Computed values

Crystal, Case, Theory, Remark, "Change in transition-state energy from the clean surface, with both energies relative to the gas [eV]"
H loss from adsorbed HCOOH to give HCOO* and H* on Ru(10-15) after preadsorption of 1.8 C5H5 per nm², A = 1.69 nm², optB88-vdW//rev-vdW-DF2, the same calculation in rev-vdW-DF2 missed its lab check on clean surfaces' barriers; the clean surface's cell may differ in width, -0.04